DFT results

Mg9InSn2 intermetallic in P4/mmm, no. 123, Zn at the In position, substituted fraction x = 1/4 / r2SCAN meta-GGA / substitution energy: 0.49 eV
GeSi4O10 in Cm, N substituting for O (site 3 of 7), 1 in 20 / DFT (PBEsol) / substitution energy: 5.36 eV
ordered CdSn0.5Si0.5As2 in I-4, no. 82, Ga at the Sn position, substituted fraction x = 1/4 / DFT (PBEsol) / substitution energy: 0.12 eV
ordered Cd0.75Zn0.25O in Pmn21, no. 31, Au at the Zn position, substituted fraction x = 1/4 / DFT (PBEsol) / substitution energy: 4.27 eV
PtTe in R-3m, Sn substituting for Pt, 1 in 14 / r²SCAN+D3(BJ) / substitution energy: 0.86 eV
Cu3Au-type MnNi3, Pb at the Mn position, substituted fraction x = 1/8 / DFT-LDA (remark: doubtful: it includes the strain energy of another functional's geometry) / substitution energy: 0.79 eV
CdHg6SeTe6 in Imm2, no. 44, Tl at the Hg position (site 1 of 3), substituted fraction x = 1/12 / HSE06 hybrid DFT (remark: doubtful: it includes the strain energy of another functional's geometry) / substitution energy: 0.63 eV
InAlO2 in R-3m, Ti substituting for Al, 1 in 7 / WC (remark: doubtful: it includes the strain energy of another functional's geometry) / substitution energy: -0.26 eV
Ni2AlO4 in I41/amd, Zn substituting for Al, 1 in 4 / HSE06 hybrid DFT (remark: doubtful: it includes the strain energy of another functional's geometry) / substitution energy: 4.09 eV
Ga6N3P2As in C222, Si substituting for P, 1 in 4 / DFT (PBEsol) (remark: doubtful) / substitution energy: 2.05 eV
SrAg2Al3 intermetallic in P6/mmm, no. 191, Cu at the Ag position, substituted fraction x = 1/12 / r2SCAN meta-GGA / substitution energy: 0.03 eV
ilmenite-type magnesium metasilicate, Ti at the Si position, substituted fraction x = 1/14 / BLYP (remark: doubtful: it includes the strain energy of another functional's geometry) / substitution energy: -1.78 eV
Cd5ZnS5Te in P3m1, no. 156, Ga at the Cd position (site 1 of 5), substituted fraction x = 1/20 / r2SCAN meta-GGA / substitution energy: 1.09 eV
B2 cobalt monoaluminide in Pm-3m, no. 221, Ta at the Co position, substituted fraction x = 1/16 / r²SCAN+rVV10 (remark: doubtful: the cells may be in different spin or electronic states, so their differences needn't come from the stated change) / substitution energy: 2.63 eV
Sb2STe2 in Cm, no. 8, P at the S position (3-fold site), substituted fraction x = 1/6 / HSE06+D3(BJ) / substitution energy: 1.10 eV
In8As7Sb in R3, N substituting for As (site 2 of 3), 1 in 14 / DFT-LDA (remark: doubtful: it includes the strain energy of another functional's geometry) / substitution energy: 0.87 eV
Ca3Pd4Sn2 intermetallic in C2/m, no. 12, Si at the Sn position, substituted fraction x = 1/8 / GAM (remark: doubtful: it includes the strain energy of another functional's geometry) / substitution energy: 0.18 eV
MgGa2SiN4 in I-42m, no. 121, In at the Ga position, substituted fraction x = 1/10 / PET-OMat-S (machine-learned potential) / substitution energy: 1.37 eV
zinc blende mercury(II) selenide in F-43m, no. 216, Zn at the Hg position, substituted fraction x = 1/16 / DFT-LDA (remark: doubtful: it includes the strain energy of another functional's geometry) / substitution energy: -0.80 eV
Ca2ScAgTe4 (calcium scandium silver telluride) in P2/m, no. 10, Cu at the Ca position (site 2 of 2), substituted fraction x = 1/8 / SCAN+rVV10 (remark: doubtful: it includes the strain energy of another functional's geometry) / substitution energy: 4.17 eV
Sc3Pt3CuGe2 (scandium platinum copper germanide) in P31m, no. 157, Zr at the Sc position, substituted fraction x = 1/9 / HSE06 hybrid DFT / substitution energy: 0.26 eV
monoclinic barium bismuth oxide in C2/m, no. 12, Mn at the Bi position (site 1 of 2), substituted fraction x = 1/6 / HSE06 hybrid DFT (remark: doubtful: it includes the strain energy of another functional's geometry) / substitution energy: -1.30 eV
Ca2TiPd3Sb4 (calcium titanium palladium antimonide) in C222, no. 21, Sn at the Sb position (site 1 of 3), substituted fraction x = 1/12 / MS-B86bl (remark: doubtful: it includes the strain energy of another functional's geometry) / substitution energy: -0.13 eV
MgV2O4 in I41/amd, Ta substituting for Mg, 1 in 4 / DFT (PBEsol) (remark: not the ground state; doubtful: the cells may differ in a second way, such as a distortion that only some of them made, so their differences needn't come from the stated change) / substitution energy: 3.60 eV
Sr2YAg2 in P4/mbm, Cd substituting for Ag, 1 in 12 / PET-OMAD-S (machine-learned potential) / substitution energy: -0.01 eV
MnNi7 intermetallic in Fm-3m, no. 225, Fe at the Mn position, substituted fraction x = 1/4 / r2SCAN meta-GGA / substitution energy: 0.30 eV
AlB2-type scandium diboride, Sb at the Sc position, substituted fraction x = 1/8 / MACE-MPA-0 (machine-learned potential) / substitution energy: 4.93 eV
Pt2Si3 in P63/mmc, As substituting for Si (6-fold site), 1 in 24 / HSE06 hybrid DFT / substitution energy: 0.57 eV
Cr2NiB2 (chromium nickel boride) in Immm, no. 71, Co at the Ni position, substituted fraction x = 1/7 / HSE06 hybrid DFT / substitution energy: 0.53 eV
Cs2NaWF6 in Fm-3m, Ba substituting for Cs, 1 in 6 / DFT (PBEsol) / substitution energy: -0.41 eV
paramelaconite (Cu4O3), P at the O position (site 1 of 2), substituted fraction x = 1/12 / HSE06 hybrid DFT (remark: doubtful: it includes the strain energy of another functional's geometry) / substitution energy: 5.12 eV
CuMnZrS4 (copper manganese zirconium sulfide) in Imma, no. 74, N at the S position (next to 1 Cu, 1 Mn and 2 Zr), substituted fraction x = 1/16 / HSE06 hybrid DFT (remark: doubtful: it includes the strain energy of another functional's geometry) / substitution energy: 1.79 eV